Calculated properties

| compound | space group | case | method | remark | result |
|---|---|---|---|---|---|
| dissociation of adsorbed SiH₃SiH₂ into adsorbed SiH₃ and SiH₂ on the Si-terminated (112) surface of tetragonal MoSi₂ | - | - | rev-vdW-DF2 | not checked against measurements | reaction energy with each species adsorbed separately -0.49 eV |
| CH₂C(CH₂)N on Si-terminated CoSi₂(111) | - | - | r2SCAN+rVV10//rev-vdW-DF2 | the same calculation in rev-vdW-DF2 missed its lab check | formation energy relative to CH₄(g), NH₃(g) and H₂(g) 3.23 eV |
| bixbyite O₃Y₂ | - | v_O-F_O associate, q = +1 | r2SCAN | such values missed their lab check, which had only other elements | Y 3d EB(defective) − EB(pristine) in the initial-state picture for an atom 1.7 Å from the defect centre 0.57 eV; Y 3d EB(defective) − EB(pristine) in the initial-state picture for an atom 3.0 Å from the defect centre 0.29 eV; yttrium 3d initial-state core-level shift (CLS) in binding energy with respect to the pristine crystal, for the one atom with the lower value among 2 inequivalent types 3.1 Å from the center of the defect 0.21 eV; Y 3d BE(defective) − BE(pristine), initial state only, 2-atom mean for the higher-valued of 2 kinds of site at 3.1 Å from the defect centre 0.53 eV; yttrium 3d initial-state core-level shift (CLS) in binding energy with respect to the pristine crystal, for the one atom with the lower value among 2 inequivalent types 3.8 Å from the center of the defect 0.29 eV; initial-state Y 3d core-level shift (CLS, binding-energy scale) from pristine bulk for one atom in the shell 3.8 Å from the defect center, higher in value of the shell's 2 site classes 0.43 eV |
| amorphous mixed oxide of indium, gallium and zinc in the atomic proportions 1:2:1 | - | O atom (bonded to 1 In and 3 Zn at 1.90 to 2.23 Å), defect-free, melt-quenched sample 1 | LAK on r2SCAN geometries | such values missed their lab check; a learned potential made the glass | nuclear quadrupole coupling constant C_Q of ¹⁷O 1.12 MHz |
| Ru at the Σ3 (111)[11̄0] symmetric tilt grain boundary in bcc Mo | - | on Mo sites, solute coverage 5.82 atoms/nm² | r2SCAN | - | minimum Ru-Mo distance 2.40 Å; ruthenium solute charge by Bader partitioning -1.02 e; expansion normal to the boundary relative to the clean boundary -0.11 Å |
| H/O/TiN(111) with a full O layer on the next-layer N sites and an H:O ratio of 1:3, H sitting on O | - | reaction Ru(chd)(CO)3 → Ru(chd)(CO)2* + CO (Ru(chd)(CO)3 = tricarbonyl(1,3-cyclohexadiene)ruthenium), 0.93 nm² surface unit cell, gas-phase pressure of 10 Pa | transition-state theory on optB88-vdW//r2SCAN+rVV10 | r2SCAN+rVV10 missed its lab check on sticking probabilities | Arrhenius activation energy of the reaction from the adsorbed state at 250 °C 1.55 eV; log10 of the rate constant from the adsorbed state in s⁻¹ at 250 °C -0.3; log10(k_rev/s⁻¹) at 250 °C 8.2; log10 of the reaction probability at 250 °C -10.3 |
| dissociation of adsorbed HCO into adsorbed CH and an adsorbed O atom on Si-terminated PtSi(011) (axes b < a < c) | - | - | harmonic transition-state theory on rev-vdW-DF2 | this method missed its lab check on barriers | log10(kf/s⁻¹) at 200 °C 0.4; log10(kf/s⁻¹) at 300 °C 2.7; log10(kf/s⁻¹) at 400 °C 4.3 |
| the reaction CH3CH2CH2N(CH3)CH3* → CH3CHCH2N(CH3)CH3* + H* on Ni/Si-terminated NiSi(111) | - | - | rev-vdW-DF2 | this method missed its lab check | transition-state energy relative to the adsorbed reactant 1.25 eV; ETS relative to the gas-phase reactant -0.20 eV |
| NbP | I4₁md | freestanding [100]-oriented nanowire, 0.49 nm in diameter,, wire stoichiometry Nb₂P₂, 4 atoms in the 1D unit cell, temperature 300 K, axial current flow | r2SCAN | not checked against measurements; gapped, so only thermal carriers conduct and the value is very unsure | ballistic conductance 0.0073 G₀; area-specific ballistic conductance G_bal/A 0.0029 ×10¹⁵ S/m²; ballistic conductance per area normalized to the bulk value 0.0484; conductivity relative to bulk at the same constant relaxation time 0.0131 |
| Ru(C₂H₅)* → Ru(C₂H₄)* + H* on Ru(101̄1) | - | - | rev-vdW-DF2 | the barrier may be too low, as DFT didn't follow the whole path | dTS(C-H), breaking bond 1.56 Å; TS imaginary mode frequency with a frozen slab (absolute value) 816 cm^-1; net adsorbate charge at the transition state from Bader analysis 0.05 e; ZPVE correction to the forward barrier height -0.11 eV |
| free pair of neutral calcium and antimony atoms | - | lowest electronic state found, relative to the separated-atom limit | scalar-relativistic CCSD(T) | not checked against measurements; less sure, as one determinant describes the pair poorly | pair potential V(r) at r = 2.6 Å -0.213 eV |
| reaction BH₂(SiH₃)(g) + e⁻ → BH(SiH₃)⁺(g) + H(g) + 2e⁻ | - | - | ωB97M-V//ωB97X-D3(BJ) | not checked against measurements | thermochemical threshold at 0 K 11.78 eV |